Simulation summary

* Ba2CrNbO6 (Fm-3m): PBEsol+U (remark: not the ground state) magnetic moment 0.30 μB per atom
* MnSi2 (I4/mmm), (001) surface, 3.7 Å film: DFT-HSE06 magnetic moment 1.14 μB per atom
* CoCu3Ni3 (R3m): DFT-r2SCAN magnetic moment 0.55 μB per atom
* CrKSeTe(11-20) slab (R3m), d_slab = 3.9 Å: HISS magnetic moment 0.75 μB per atom
* Ag6CrMoS8 (Amm2): DFT-r2SCAN magnetic moment 0.12 μB per atom
* K2NiO2, thin (110)-oriented layer, ~11 Å thick, outermost Ni replaced by Co: DFT-HSE06 magnetic moment 0.50 μB per atom
* Co2NbV(110) slab (P4/mmm), d_slab = 7.8 Å: DFT-PBEsol (remark: doubtful) magnetic moment 0.00 μB per atom
* AlCo4Mn2Si (C2/m): DFT-HSE06 magnetic moment 1.28 μB per atom
* CrIr4Zn4 (Cm): DFT-r2SCAN magnetic moment 0.21 μB per atom
* IrMoO6Ru(11-20) slab (P3m1), d_slab = 6.9 Å: r2SCAN+rVV10 (remark: doubtful) magnetic moment 0.11 μB per atom
* AgSnCrSe3 (Cmcm), (010) surface, 21.5 Å film: DFT-r2SCAN magnetic moment 0.50 μB per atom
* Ga4Mn2Y(101) slab (I4/mmm), d_slab = 4.0 Å: DFT-PBEsol magnetic moment 1.00 μB per atom
* Fe4Co (Fmmm), (001) surface, 9.9 Å film: HSEsol magnetic moment 2.70 μB per atom
* Ta4V2MnCo5 (Amm2): DFT-r2SCAN magnetic moment 0.41 μB per atom
* CuMnPt3(001) slab (Cmcm), d_slab = 7.7 Å: DFT-HSE06 (remark: not the ground state) magnetic moment 0.99 μB per atom
* IrCo2 (P-6m2): DFT-HSE06 (remark: not the ground state; doubtful: the run may have ended in a false, metastable or unconverged electronic or spin state) magnetic moment 1.55 μB per atom
* F2NiPd (R-3m): DFT-HSE06 magnetic moment 0.53 μB per atom
* Ru2Co11NiZn2 (I4/mmm): DFT-PBEsol magnetic moment 0.73 μB per atom
* MnSn2Y6(10-10) slab (P-62m), d_slab = 14.0 Å: optB88-vdW magnetic moment 0.01 μB per atom
* Cl3Pu (P63/m): PBEsol+U+SOC magnetic moment 1.15 μB per atom
* CuNbPt, thin (11-20)-oriented layer, ~9 Å thick, outermost Cu replaced by Mn: DFT-PBEsol magnetic moment 0.56 μB per atom
* CoFePd2(100) slab (I4/mmm), d_slab = 3.7 Å: DFT-PBEsol magnetic moment 1.47 μB per atom
* Cl4Cs2O2Pu(001) slab (C2/m), d_slab = 5.9 Å: PBEsol+SOC (remark: doubtful: differences from other cells or methods may come from unequal k-meshes, smearings or other settings) magnetic moment 0.19 μB per atom
* MnPdTe2 (R3m), two-dimensional structure, 1-layer slab: rVV10 magnetic moment 0.88 μB per atom
* Al4MnPd2 (C2/m): LAK magnetic moment 0.53 μB per atom
* FrCrSe2, (11-20) film, about 8 Å thick (on the ordered crystal's own axes), with Cs for the outermost Fr: DFT-HSE06 magnetic moment 0.75 μB per atom
* BaMnP2S8 (P-3): PBEsol+U magnetic moment 0.25 μB per atom
* CoIn(10-10) slab (P6/mmm), d_slab = 10.4 Å: HISS magnetic moment 0.87 μB per atom
* PbFCl-type FNdS(001) slab, d_slab = 20.4 Å: DFT-r2SCAN magnetic moment 1.00 μB per atom
* CoCuLa2O6(11-20) slab (R-3), d_slab = 10.9 Å: BEEF-vdW magnetic moment 0.18 μB per atom
* CrISe (P21/m), two-dimensional structure, 2 layers thick: HSE12s magnetic moment 1.00 μB per atom
* Al5CoCu3(100) slab (I-4m2), d_slab = 8.0 Å: DFT-PBEsol magnetic moment 0.00 μB per atom